DFT results

Q: What does PBE0-D3(BJ)/SMD//B3LYP-D4 with no outer waters and a literature proton hydration energy give for the solution-phase equilibrium [PtCl(H₂O)₃]⁺ ⇄ [PtCl(OH)(H₂O)₂] + H⁺ (solvent: water) (remark: the same calculation in ωB97M-V/SMD missed its lab check; the method's mean absolute error on like measurements is 4.1 log units)?
A: The dissociation constant (pKa, 25 °C) is 1.4.

Q: What does r2SCAN+rVV10 on rev-vdW-DF2 geometries give for an ordered monolayer of the alcohol C10H5F17O (R-OH → RO* + H*, R = 1H,1H,2H,2H-perfluorodecyl, H* on a surface anion) on adsorbate-free monoclinic HfO₂(1̄11) surface (remark: this kind of calculation missed its lab check; at one density or more, protons moved, so the layer isn't quite the equation's product)?
A: The grafting density that minimizes the energy per molecule (candidates 2.29 and 3.44) is 2.29 molecules/nm².

Task: estimate the r2SCAN meta-GGA result for an In atom (bonded to 3 O and 1 H; to 4 O without the defect; 1.87 Å from the defect) at an O vacancy holding one H (charge +1; as H on metal; the missing O was bonded to 2 In and 1 Ga; nearest metals Ga at 1.9 Å, In at 2.4 Å, In at 2.9 Å, Zn at 3.3 Å and Zn at 4.0 Å) in amorphous InGaZnO4 of low density (4.75 g/cm³) (remark: not checked against measurements; a learned potential made the glass; without the cell's charged background, about 0.2 eV higher per unit of positive charge; with the core hole its sign may differ).
Answer: In 1s binding energy shift in the initial-state approximation, relative to the In mean in the pristine film 0.83 eV and initial-state chemical shift of the In 1s XPS binding energy from the same atom's defect-free value 0.47 eV

Task: estimate the r2SCAN-D4/SMD//B3LYP-D4 with 12 explicit outer waters result for [Fe(H₂O)₆]³⁺(aq) + F⁻(aq) ⇌ [FeF(H₂O)₅]²⁺(aq) + H₂O (remark: the same calculation in ωB97M-V/SMD missed its lab check; the method's mean absolute error on like measurements is 1.9 log units).
Answer: log₁₀ K_bind (25 °C) 3.2

Task: estimate the optB88-vdW//r2SCAN+rVV10 result for the reaction Ru(PhEt)(Et-chd) → C16H21Ru* + H* (by C-H scission; Ru(PhEt)(Et-chd) = (1-ethyl-1,4-cyclohexadiene)(ethylbenzene)ruthenium) on pristine Pt(111) (slab cell with a surface area of 1.07 nm²) (remark: r2SCAN+rVV10 missed its lab check on barriers; crowded by its periodic images; its electronic state is in doubt).
Answer: ETS relative to the separated reactants -1.99 eV

Q: What does PBEsol (partly with r2SCAN force constants) + T-matrix and Boltzmann transport give for a substitutional In impurity at the Ge site in zinc-blende GeSi (single-mode RTA at T = 300 K, ordered approximant, net defect charge -1 e, 1×10²⁶ defects/m³, e-ph scattering omitted) (remark: the same calculation in r2SCAN missed its lab check on dopants that give free carriers; the real, disordered material conducts heat much less well)?
A: The frequency below which phonons contribute 50% of κL is 1.4 THz and the Λph at 50% cumulative κph is 890 nm.

Task: estimate the BEEF-vdW on rescaled rev-vdW-DF2 geometries result for P substituting for one Ir atom at a depth of 3.5 Å in Si-terminated IrSi(011) (indexed with b < a < c) (remark: the same calculation in rev-vdW-DF2 missed its lab check on pure metals; a whole plane shifted sideways, so it may depend on the slab's size).
Answer: ΔE for host + PH₃(g) → host with P in place of one Ir + 3/2 H₂(g) + Ir(s) 1.88 eV

Q: What does transition-state theory on r2SCAN+rVV10 give for tricarbonyl(trimethylenemethane)ruthenium adsorbed on amorphous SiO₂ surface with 4.1 F atoms per nm² (slab cell with a surface area of 1.45 nm²) (remark: not checked against measurements; one patch of a glass that a learned potential made; the slab has a lower form)?
A: The Arrhenius E_des for intact molecular desorption at 250 °C is 0.59 eV, the log10 of the prefactor of molecular desorption in s⁻¹ at 250 °C is 17.3, the log10 of the molecular desorption rate constant in s⁻¹ at 150 °C is 10.3, the log10 of the molecular desorption rate constant in s⁻¹ at 250 °C is 11.6, the log10 of the molecular desorption rate constant in s⁻¹ at 350 °C is 12.5 and the log10 of the molecular desorption rate constant in s⁻¹ at 450 °C is 13.1.